First-principles data

Li2ReCl6 (R-3) by PBE+D3(BJ) (remark: doubtful) → harmonic mean of the directional hole effective masses 2.323 m₀
yttrium monobromide (P3̄m1), sheet, 1 layer by r2SCAN+D3(BJ) → average nearest-neighbor distance 2.912 Å, height difference Δz between the highest and lowest atoms 6.762 Å, length of lattice vector a 3.763 Å
B2 HfCo (Pm3̄m) by DFT-PBEsol (remark: not the ground state) → avg. Fermi velocity v_F 3.639 10⁵ m/s
(010) InGa₃N₄ surface (Cm), 4.9 Å film by r2SCAN+D3(BJ) → E_vac − E_VBM 5.65 eV
(112̄0) copper gallium ditelluride surface (R3̄m), 6.0 Å film by DFT-PBE → E_surf 0.39 J m⁻²
(110) columbium surface (Im3̄m), 7.0 Å film by MACE-MPA-0 (machine-learned potential) → E_surf 2.04 J m⁻²; vs measured: Nb (Im-3m): mean surface energy 2.21 J/m² (at melting point, in vacuum, zero creep)
rock-salt LiCl (Fm-3m) by HSE06@PBE → calculated minimum direct band gap 7.870 eV; vs measured: band gap 9.4 eV (rock salt, mostly low-temperature values)
Nb₃W₃C₅ (Cm) by DFT-PBEsol → enthalpy of formation -0.33 eV/atom